Computed values

When Zr2Nb3MoN6 (space group Amm2) is calculated with DFT-HSE06, the calculated bandgap is 0.00 eV.
When In2AlPAs2 (space group P-3m1) is calculated with mTASK, the calculated bandgap is 0.00 eV.
When a (100)-oriented Co$_{3}$Ga$_{2}$Ge$_{2}$ surface (space group Immm) (5.8 Å film) is calculated with DFT-PBEsol, the calculated bandgap is 0.00 eV.
When a (010)-oriented V$_{11}$Cr surface (space group Cmmm) (6.3 Å film) is calculated with DFT-r2SCAN, the calculated bandgap is 0.00 eV.
We ran DFT-HSE06 on a (110)-oriented BaSrIn surface (space group F$\bar{4}$3m) (5.8 Å film) and found that its calculated bandgap is 0.00 eV.
When a (11$\bar{2}$0)-oriented Pb$_{3}$SnS$_{3}$Se surface (space group R3m) (8.4 Å film) is calculated with DFT-r2SCAN, the calculated bandgap is 1.33 eV.
We ran DFT-PBEsol on a (001)-oriented TaPd$_{3}$ surface (space group P2$_{1}$/m) (9.0 Å film) and found that its calculated bandgap is 0.00 eV.
We ran DFT-HSE06 on Ca$_{2}$C$_{3}$ (space group Pnnm) and found that its calculated bandgap is 2.32 eV.
When a (110)-oriented Nb$_{3}$In surface (space group P4/mmm) (4.8 Å film) is calculated with HSE12s, the calculated bandgap is 0.00 eV. Measurements on bulk Nb3In (Pm-3n) find a band gap of 0 eV (a metal, no gap).
We ran DFT-r2SCAN on CsMgZn3P3 (space group Pmm2) and found that its calculated bandgap is 0.84 eV.
When the (001) surface of La4RhIn (space group C2/c) (8.4 Å film) is calculated with DFT-r2SCAN, the calculated bandgap is 0.00 eV.
When AgAuInAlTe$_{4}$ (space group C2) is calculated with LC-ωPBE, the calculated bandgap is 5.28 eV.